- the gas-phase dissociative electron attachment e⁻ + BCl2 → BCl + Cl⁻: CCSD(T)//ωB97X-D3(BJ) (remark: not checked against measurements) thermochemical reaction threshold ΔE(0 K) -0.23 eV
- dissociative attachment process e + VBr3 → Br⁻ + VBr2 in the gas phase: ωB97M-V//ωB97X-D3(BJ) (remark: not checked against measurements) thermochemical reaction threshold ΔE(0 K) -0.59 eV
- polar dissociation of an isolated GeClBr molecule to GeBr⁺ and Cl⁻ by electron impact: B2GP-PLYP-D3(BJ)//ωB97X-D3(BJ) (remark: not checked against measurements) thermochemical reaction threshold ΔE(0 K) 7.74 eV
- the gas-phase dissociative electron attachment e⁻ + Mo(PMe3)2 → Mo(PMe3)⁻ + PMe3: ωB97M-V//ωB97X-D3(BJ) (remark: not checked against measurements) thermochemical reaction threshold ΔE(0 K) 0.90 eV
- gas-phase reaction e + TiH3Cl → TiH2Cl + H⁺ + 2e: CCSD(T)//ωB97X-D3(BJ) (remark: not checked against measurements) thermochemical reaction threshold ΔE(0 K) 15.97 eV
- gas-phase dissociative ionization e⁻ + SnMe(OH)3 → SnMe(OH)2 + OH⁺ + 2 e⁻: ωB97M-V//ωB97X-D3(BJ) (remark: not checked against measurements) thermochemical reaction threshold ΔE(0 K) 16.89 eV
- the gas-phase dissociative ionization e⁻ + InH3(PH3) → InH2(PH3) + H⁺ + 2 e⁻: ωB97M-V//ωB97X-D3(BJ) (remark: not checked against measurements) thermochemical reaction threshold ΔE(0 K) 16.58 eV
- polar dissociation of an isolated WHCl molecule to WH⁺ and Cl⁻ by electron impact: CCSD(T)//ωB97X-D3(BJ) (remark: not checked against measurements) thermochemical reaction threshold ΔE(0 K) 8.75 eV